{"compound": "a single Re adatom on Cu(100)", "method": "RPBE", "remark": "the same calculation in r2SCAN+rVV10 missed its lab check on metal adatoms; functionals disagree on its spin", "E_ads (vs. isolated atom, negative = bound) [eV]": -2.683}
{"compound": "isolated Mn adatom on Al(111) under 1.5% biaxial tensile strain", "method": "RPBE", "remark": "the same calculation in r2SCAN+rVV10 missed its lab check on metal adatoms", "E_ads (vs. isolated atom, negative = bound) [eV]": -1.933}